{"formula": "CaAu8In3", "sg": "R3m, no. 160", "xc": "r²SCAN", "unscreened Drude ħω_p [eV]": 4.53, "lowest bare plasma energy over all polarisations [eV]": 4.47, "first (lowest) plasmon energy [eV]": 9.56, "negative of the ratio of the real to the imaginary part of the permittivity at 633 nm": 0.63, "solar absorptivity of the opaque material [%]": 32, "VLT (10 nm film) [%]": 29}
{"formula": "Ba2MnTe2F2", "sg": "P-4m2, no. 115", "xc": "r²SCAN+rVV10", "mn* parallel to the (001) plane [m_e]": 0.62, "electron effective mass along c [m_e]": 5.1}
{"formula": "Ca6Sn2P", "sg": "P-62m, no. 189", "xc": "r²SCAN", "calculated energy gap including spin-orbit interaction [eV]": 0.00}
{"formula": "Zn2Ga3Sn", "sg": "Cmcm, no. 63", "xc": "r²SCAN", "absorption cross section per unit volume of a small sphere in water from 400 to 700 nm [μm²/μm³]": 3.8, "absorption cross section per unit volume of a small sphere in water from 700 to 1350 nm [μm²/μm³]": 0.93}
{"formula": "Ni6AgAl", "sg": "P4/mmm, no. 123", "xc": "r²SCAN", "elastic constant C11 [GPa]": 243, "elastic constant C12 [GPa]": 163, "elastic constant C13 [GPa]": 158, "elastic constant C33 [GPa]": 247, "elastic constant C44 [GPa]": 111, "elastic constant C66 [GPa]": 125}
{"formula": "VWB3", "sg": "Cmcm, no. 63", "xc": "r²SCAN", "density of states at the Fermi energy including spin-orbit interaction [per eV per atom]": 0.36, "cohesive energy including spin-orbit coupling [eV atom⁻¹]": 6.75}
{"formula": "CaSnCl4", "sg": "C2/m", "xc": "HSE", "calculated Eg^dir [eV]": 3.94, "calculated energy gap including spin-orbit interaction [eV]": 3.76, "calculated smallest same-k valence-to-conduction gap with SOC [eV]": 3.88}
{"formula": "ScPtCuAl", "sg": "F-43m, no. 216", "xc": "r²SCAN", "imaginary part of the interband dielectric function at 0.5 eV": 60, "imaginary part of the interband dielectric function at 0.75 eV": 14, "imaginary part of the interband dielectric function at 1 eV": 4.4, "imaginary part of the interband dielectric function at 1.25 eV": 40, "imaginary part of the interband dielectric function at 1.5 eV": 31, "imaginary part of the interband dielectric function at 2 eV": 9.3}
{"formula": "Sc5Mg2Ir2Au", "sg": "P4/mbm", "xc": "r²SCAN", "imaginary part of the interband dielectric function at 0.5 eV": 58, "imaginary part of the interband dielectric function at 0.75 eV": 45, "imaginary part of the interband dielectric function at 1 eV": 38, "imaginary part of the interband dielectric function at 1.25 eV": 30, "imaginary part of the interband dielectric function at 1.5 eV": 28, "imaginary part of the interband dielectric function at 2 eV": 16}
{"formula": "YGaGe", "sg": "P3m1, no. 156", "xc": "r²SCAN", "elastic constant C11 [GPa]": 164, "elastic constant C12 [GPa]": 58.4, "elastic constant C13 [GPa]": 47.6, "elastic constant C33 [GPa]": 87.0, "elastic constant C44 [GPa]": 58.6, "elastic constant C14 [GPa]": -19.3}
{"formula": "Ba5Hg", "sg": "C2/m, no. 12", "xc": "r²SCAN", "⟨q_Bader⟩(Ba) [e]": 0.37, "⟨q_Bader⟩(Hg) [e]": -1.86}
{"formula": "Li4MgPt2Al", "sg": "P-4m2", "xc": "r²SCAN", "magnitude of the Al quadrupole coupling constant [MHz]": 0.802, "max. NQR freq. (Al) [MHz]": 0.241}
{"formula": "Y5HfP6", "sg": "C2/m, no. 12", "xc": "r²SCAN", "ρ × λ (worst axis) [×10⁻¹⁶ Ω m²]": 35.5}
{"formula": "Sr3YbMn2O8", "sg": "Amm2, no. 38", "xc": "r²SCAN+U", "magnetic moment per atom [Bohr magnetons per atom]": 0.43}
{"formula": "FeP2O7", "sg": "P21/c, no. 14", "xc": "r²SCAN+U", "volume [Å³/atom]": 13.9}
{"formula": "AgInHfTe3", "sg": "Cmcm, no. 63", "xc": "r²SCAN+rVV10", "mh* along b [m_e]": 0.23, "c-axis hole mass mh,c [m_e]": 0.39, "hole effective mass along a [m_e]": 0.54}